Simulation summary

Crystal & Space group & Case & Functional & Remark & Result \\
\hline
arsenic vacancy near the interface between Al$_{2}$O$_{3}$ and Ga-terminated GaAs(001) & - & distance into GaAs from interface 1 of 1.7 Å, interface 1 being the upper (001) face of GaAs with cation termination, against Al$_{2}$O$_{3}$, neighbours 4 Ga & DFT-r2SCAN & one site in one model; the defect moves or rebonds away from this site; includes a wider rearrangement of the stack; a lower state of another sort isn't counted; not converged with the cell's size; the same calculation in HSE06 missed its lab check & defect effective U parameter centered on charge state +2 0.57 eV; defect effective U parameter centered on charge state +1 0.86 eV; defect effective U parameter centered on charge state 0 0.02 eV \\
C & Fd-3m & B on C's site next to interstitial C, charge 0, spin 1/2, about Cs symmetry, nucleus: C with 3 C at 1.25 to 1.44 Å and 1 B at 1.89 Å, part of the defect, 1.25 Å from the atom with the most spin & PBEsol on HSE06 geometries & - & ¹³C isotropic hyperfine parameter a$_{iso}$ -22.9 MHz; dipolar ¹³C hyperfine coupling constant T (A∥ = a$_{iso}$ + 2T) -4.67 MHz; N↑ − N↓ in the atom's Voronoi cell -0.002 electrons \\
interstitial hydrogen in amorphous indium gallium zinc oxide (In:Ga:Zn = 5:1:3) & - & electron chemical potential at the CBM, ½H$_{2}$ as the reservoir & DD-PBE0 & a learned potential made the glass; the activation energy is too high, to judge by measurements & sample-to-sample σ of the lowest-site formation energy plus long-range migration barrier, q = +1 0.07 eV \\
pyridine adsorbed on Pt(111), with a quarter layer of O in fcc hollows (2×2) & - & molecular adsorbate, areal density 0.94 nm⁻² & rev-vdW-DF2 & at best metastable, as a reacted form is lower in r2SCAN+rVV10 & shortest bond from adsorbate N to surface Pt 2.13 Å \\
reaction CCC* → C2* + C* on Al-terminated D023-ZrAl3(110) & - & - & optB88-vdW//rev-vdW-DF2 & the same calculation in rev-vdW-DF2 missed its lab check; the surface itself rearranges & forward barrier E$_{a}$,fwd, referenced to the adsorbed reactant 2.13 eV \\
Cu-doped Σ3 (112)[1$\bar{1}$0] symmetric tilt grain boundary in bcc Ta & - & one impurity atom per 0.80 nm² & DFT-r2SCAN & this method missed its lab check & segregation energy at the most stable site, relative to a substitutional site in bulk Ta (negative = favorable segregation) -0.07 eV \\
heavily doped GaP (F-43m) with 3.12% substitution of Ga by Cd ([Cd] = 7.7×10²⁰ cm⁻³) & - & neutral dopants arranged periodically, fixed undoped r2SCAN cell, without spin-orbit interaction & LAK on r2SCAN geometries & the same calculation in HSE06 missed its lab check & hole effective mass from the plasma frequency 0.510 m_0; unscreened Drude plasma energy 1.44 eV \\
gas-phase abstraction Mo(PhEt)2 + CH3 → Mo(cyclo[C(CH2CH2)CHCHCHCHCH])(PhEt) + CH4 & - & PhEt: ethylbenzene & ωB97X-D3(BJ) & - & Hirshfeld charge of Mo in the first product 0.24 e; C–H internuclear separation for the new bond in the second-listed product 1.10 Å; Mayer's bond order for the new carbon-hydrogen bond in the second-listed product 1.00; C Hirshfeld charge (product 2) -0.17 e \\
sapphire (Al$_{2}$O$_{3}$) & - & $\mathrm{Ta_{Al}}$ center, spin-polarized, total moment 3 μB at charge state -1 and 2 μB at charge state -2 & DD-r2SCAN & one vibration describes it poorly; such values missed their lab check & S (q = -1, from the q = -2 geometry) 50; 1D effective phonon energy ħΩ, charge -1, -1/-2 CCD 45 meV; 1D effective phonon energy ħΩ, charge -2, -1/-2 CCD 51 meV; luminescence band width at 0 K for capture of a hole by the defect with charge -2 0.60 eV \\
non-crystalline In-Zn oxide of metal composition In:Zn = 2:1 & - & O atom (bonded to 3 In and 1 Zn; 3.27 Å from the defect) at interstitial H (charge +1; as a hydroxyl; nearest metals In at 2.7 Å, In at 2.8 Å, Zn at 2.8 Å, In at 2.9 Å and In at 3.1 Å) & HSE06 on r2SCAN geometries & such values missed their lab check; a learned potential made the glass & ¹⁷O quadrupolar coupling constant C_Q -0.81 MHz \\
ZnGaInO$_{4}$ & P2/m & $\mathrm{Os_{Ga}}$ center, Ga and Zn ordered in rows, charge 0, spin 3/2, about Cs symmetry, nucleus: Zn with 4 O at 1.96 to 2.01 Å, 3.54 Å from the atom with the most spin, mean of 2 alike & DD-PBE0 on HSE06 geometries & the isotropic part lacks core polarization & a$_{iso}$(⁶⁷Zn) 3.51 MHz; axial hyperfine parameter b(⁶⁷Zn) (where A∥ = a + 2b) 0.25 MHz \\
an O vacancy near the interface of Al2O3 on Ge(001) & - & 6.0 Å into the amorphous Al2O3 from interface 1, the upper (001) face of Ge against Al2O3, at a site bonded to 3 Al & TASK & one site in one model; shallow levels aren't counted; includes a wider rearrangement of the stack; a lower structure may be missing & q for all E$_{F}$ within the Ge band gap 2 e \\